Crystal & Symmetry & Case & Method & Result & experiment \\
\hline
KCaAu₁₀ & Pmmm & (001) facet, another termination & r²SCAN & surface energy σ 0.7 J/m^2 & - \\
InGa₂P₃ & Cmc2₁ & - & r2SCAN+rVV10 & bulk modulus B_0 83 GPa & - \\
wurtzite ZnO & P6₃mc & - & fully quasi-harmonic phonons in HSE06 (with r2SCAN's k-mesh correction) & HSE06 fully quasi-harmonic mean linear CTE at 300 K 4.9 ppm/K & linear thermal expansion coefficient 4 10⁻⁶/K (hexagonal, single crystal, whisker) \\
Ag₃Cu₈AuO₆ & C2/m & temperature: 600, bands: hse06, doping: 19 & Boltzmann transport with scattering in proportion to the density of states (r2SCAN's bands fitted to HSE06's, with spin-orbit coupling) & Seebeck coefficient α at 600 K for 10¹⁹ cm⁻³ electron doping with relaxation time τ ∝ 1/DOS -383 μV K⁻¹; p-type Seebeck coefficient S (10¹⁹ cm⁻³, 600 K, DOS-proportional scattering) 308 μV K⁻¹ & - \\
Pt₇Al₃O₆ & R3̄m & - & r²SCAN & ΔE_f -1.6 eV/atom & - \\
AgAuSiSe3 & P21/c & - & derived from AMSET without the carriers' screening of phonons (r2SCAN's bands fitted to HSE06's, with spin-orbit coupling), and from the phonons' Boltzmann equation (r2SCAN+rVV10) & dimensionless figure of merit at 600 K, optimised over electron concentration, with the phonon thermal conductivity scaled from 300 K 1.34 & - \\
Li₂O & P4₂/mnm & - & r²SCAN & magnetic moment per atom 0.0 μ_B/atom & - \\
Cu2ZnO4 & I41/amd & - & r2SCAN+U & four-phonon scattering fraction for heat-carrying modes at 300 K from the Boltzmann transport equation with r2SCAN+U 7.2 % & - \\
Ba3Y4O9 & R32 & - & r²SCAN & ΔE_f -3.5 eV/atom & - \\
Tl₂VO₄ & P2₁/m & - & r2SCAN+U & mass per unit volume 7.46 g/cm^3; formation energy with respect to competing phases 9 meV/atom & - \\
ordered Sn₀.₅Ge₀.₅C₃ & P6₃mc & - & PBEsol & bulk modulus B_0 49 GPa & - \\
CuCrO2 & P63/mmc & temperature: 300 & Boltzmann equation in r2SCAN+U & mean fractional linewidth ⟨Γ/ω⟩ at T = 300 K from the r2SCAN+U phonon Boltzmann equation 0.78 %; κ_C/(κ_P + κ_C) at T = 300 K (r2SCAN+U phonon BTE) 0.33 % & - \\
CuHg₂AlTe₄ & P222₁ & - & HSE06 & atomic volume 31 Å³ per atom & - \\
BeAl₂TiO₆ & Pnma & - & r2SCAN+U, harmonic & lowest q = 0 optical phonon wavenumber at the r2SCAN+U level (negative for an unstable mode) 168 cm-1; r2SCAN+U maximum zone-center phonon frequency without the nonanalytic correction 908 cm-1; lowest phonon frequency at cell-doubling wave vectors (r2SCAN+U, negative if imaginary) 96 cm-1; lowest phonon frequency ω_min in r2SCAN+U (negative if imaginary, otherwise set to 0) 0 cm-1; highest lattice vibrational frequency at the r2SCAN+U level 1008 cm-1; centroid of the r2SCAN+U phonon DOS 498 cm-1 & - \\
MgNb4Se8 & F-43m & temperature: 300 & derived from AMSET without the carriers' screening of phonons (r2SCAN's bands fitted to HSE06's, with spin-orbit coupling), and from the phonons' Boltzmann equation (r2SCAN) & ZT_max (p-type, T = 600 K, κ_ph scaled from 300 K) 0.13 & - \\
Bi2AsTe2SI3 & P3m1 & - & HSE06 & computed E_g^dir 1.27 eV & - \\
Al₂WO₆ & P4₂/mnm & temperature: 300 & Boltzmann equation in r2SCAN+U & κ_l,avg at T = 300 K from r²SCAN+U 15.3 W m-1 K-1; smallest principal value of the lattice thermal conductivity tensor at 300 K from the Boltzmann transport equation with r²SCAN+U 14.43 W m-1 K-1; ratio of κ_ph along the most conductive direction to that along the least conductive (300 K, Boltzmann equation, r²SCAN+U) 1.09; mean fractional linewidth ⟨Γ/ω⟩ at T = 300 K from the r2SCAN+U phonon Boltzmann equation 1.30 %; κ_C/(κ_P + κ_C) at T = 300 K (r2SCAN+U phonon BTE) 4.00 % & - \\
MgZn3Sb4 & P21 & temperature: 300 & Boltzmann equation in r2SCAN & BTE-calculated mean phonon thermal conductivity κ_ph at 300 K using the r²SCAN functional 1.60 W m-1 K-1; κ_lat along the lowest-conductivity axis (T = 300 K, BTE, r²SCAN) 1.52 W m-1 K-1; κ_ph anisotropy ratio (max/min, 300 K, r2SCAN-BTE) 1.09; ⟨Γ/ω⟩ (phonon BTE, r2SCAN, 300 K) 3.86 %; coherence fraction κ_C/(κ_P + κ_C) at 300 K from r2SCAN BTE calculations 9.35 % & - \\
CuBe₃₀BSe₃₂ & P4̄2m & - & HSE06 & atomic volume 17 Å³ per atom & - \\
Fe₂Sb₂O(CO₂)₂F₁₄ & P1 & - & r2SCAN+U+rVV10 & modulus of rigidity (G) 8 GPa; elastic modulus (E) 20 GPa & - \\
LaCuZnSb₂ & P3m1 & - & HSE06 & atomic volume 26 Å³ per atom & - \\
TiO & P6̄2m & - & PBEsol & modulus of rigidity (G) 145 GPa; elastic modulus (E) 362 GPa & - \\
Ta2O3Cl3 & Pmmm & - & HSE06 & computed E_g^dir 1.82 eV; mass per unit volume 4.32 g/cm^3; formation energy with respect to competing phases 4 meV/atom & - \\
Ni₂Ga & Pnma & - & r²SCAN & atomic volume 11 Å³ per atom & - \\